formula  case  method  remark  core-level C 1s binding-energy shift (relative to C bonded to 3 H and C in gaseous EtOH) [eV]
dried amorphous SiO2, with strained, exposed Si and 1.4 free OH per nm²  C atom (bonded to 3 H and C) of intact adsorbed EtOH, coverage 0.69 per nm²  HSE06 ΔSCF on r²SCAN+rVV10 geometries  not checked against measurements; one small patch, and a learned potential made the glass; the surface is metastable, as it has a lower form  0.70